DFT results

| formula | space group | case | functional | mobility of electrons in the cell [cm²/(V s)] | mobility of holes in the cell [cm²/(V s)] |
|---|---|---|---|---|---|
| AsBeGeP | Cc, No. 9 | - | AMSET (on r2SCAN's bands) | 650.3 | 626.3 |
| monoclinic As2Zn | - | - | AMSET (on r2SCAN's bands) | 1196.9 | 343.4 |
| BeHgTe2 | I-42d, No. 122 | - | AMSET (on r2SCAN's bands) | 69.0 | 51.6 |
| zinc-blende AsGa | F-43m, No. 216 | - | AMSET (on r2SCAN's bands) | 6721.0 | 360.7 |
| PtSSn | P213, No. 198 | - | AMSET (on r2SCAN's bands) | 30.6 | 237.2 |
| CdMgTe4Zn2 | I-4, No. 82 | light: lamp, lifetime: 1, gap: HSE06, bands: semilocal | AMSET (on r2SCAN's bands) | 414.9 | 45.9 |
| Ag2CdS3SiTe | Cm, No. 8 | - | AMSET (on r2SCAN's bands) | 197.8 | 15.8 |